First-principles data

The reaction HfCl4 → HfCl3* + Cl* (opening one of the surface's Si-O bonds) on α-cristobalite SiO2(101) slab terminated with OCH3 at 4.9 groups/nm² (1.63 nm² cell) was studied in HSE06-D3(BJ)//r2SCAN+rVV10 (remark: r2SCAN+rVV10 missed its lab check on barriers; a higher saddle may lie on the way), where its activation energy from the adsorbed state equals 1.78 eV and its energy of the transition state with respect to the separated reactants equals 0.73 eV. Within transition-state theory on rev-vdW-DF2//r2SCAN+rVV10, the reaction [C6H6N]* + ZrCl4 → Cl* + [C6H6N]ZrCl3 at a full inhibitor layer of aniline (bound by aniline → C6H6N* + ½ H2; 4.5 per nm²) on bare TiN(100) (1.78 nm² cell, gas at 10 Pa) (remark: not checked against measurements; from a constrained structure, not a true saddle; the constraint may raise the top; with estimated vibrations) is found to have an Arrhenius activation energy of the reaction from the adsorbed state at 250 °C of 1.65 eV, a log10 of the forward rate constant from the adsorbed state (s⁻¹) at 250 °C of -2.8 and a log10 of the reaction probability at 250 °C of -18.9. The reaction HfCp(OMe)3 → C8H13HfO3* + H* (by C-H scission; HfCp(OMe)3 = (cyclopentadienyl)trimethoxohafnium) at a full inhibitor layer of butanethiol (bound by BuSH → C4H9S* + ½ H2; 6.1 per nm²), less one molecule per cell, on bare W(110) (1.48 nm² cell) was studied in r2SCAN+rVV10 (remark: an unconfirmed saddle; the inhibitors move aside, over an unknown barrier; the reference layer relaxed to a lower form), where its C–H distance between the reacting atoms in the transition state equals 1.37 Å, its H–W distance between the reacting atoms in the transition state equals 1.82 Å and its C–W distance between the reacting atoms in the transition state equals 2.36 Å. Within transition-state theory on rev-vdW-DF2//r2SCAN+rVV10, the reaction C4H9S* + H* → BuSH at a full inhibitor layer of butanethiol (bound by BuSH + NH2* → C4H9S* + NH3; 3.8 per nm²) on monoclinic HfO2(001) after amination to coverages of 3.8 nm⁻² bridging NH2 and 3.8 nm⁻² bridging OH (1.06 nm² cell) (remark: r2SCAN+rVV10 missed its lab check on layers' densities and losses; a lower path may exist; the slab has a lower form) is found to have a common logarithm of the net per-site reaction rate in s⁻¹ at 150 °C, competition from other reactions ignored of 2.5, a common logarithm of the net per-site reaction rate in s⁻¹ at 250 °C, competition from other reactions ignored of 5.3, a common logarithm of the net per-site reaction rate in s⁻¹ at 350 °C, competition from other reactions ignored of 6.7 and a common logarithm of the net per-site reaction rate in s⁻¹ at 450 °C, competition from other reactions ignored of 7.7. The reaction HfCl4 → HfCl3* + Cl* at a full inhibitor layer of 1-hexene (bound by BuCHCH2 → C6H11* + ½ H2; 4.4 per nm²) on bare ruthenium(0001) (1.57 nm² cell) was studied in r2SCAN+rVV10 (remark: the inhibitors move aside, over an unknown barrier), where its Bader charge of the reacting Hf atom at the transition state equals 2.15 e and its Bader charge of the reacting Cl atom at the transition state equals -0.48 e. The reaction MoO2Cl2 → MoO2Cl* + Cl* at a full inhibitor layer of (dimethylamino)trimethylsilane (bound by SiMe3(NMe2) → SiC5H14N* + ½ H2; 1.9 per nm²), less one molecule per cell, on bare Cu(110) (1.08 nm² cell) was studied in r2SCAN+rVV10 (remark: not checked against measurements), where its adsorbed-product state energy with respect to the isolated reactants equals -3.25 eV. Within r2SCAN+rVV10, AlCl3 adsorbed on a full inhibitor layer of aniline (bound by aniline → C6H6N* + ½ H2; 2.6 per nm²), less one molecule per cell, on bare molybdenum(110) (1.54 nm² cell) (remark: not checked against measurements) is found to have an adsorption energy for molecular (undissociated) adsorption, negative if favorable of -3.31 eV. Tetrakis(dimethylamido)hafnium adsorbed on a full inhibitor layer of butylphosphonic acid (bound by BuPO3H2 → PC4H10O3* + H*; 2.8 per nm²) on wurtzite CoO(0001) with 5.7 bridging OH per nm² (a model of cobalt's native oxide) (1.40 nm² cell, gas at 10 Pa) was studied in transition-state theory on HSE06-D3(BJ)//r2SCAN+rVV10 (remark: not checked against measurements; with estimated vibrations), where its log10 θ_mol,eq (fractional, non-reactive) at 250 °C equals -6.4.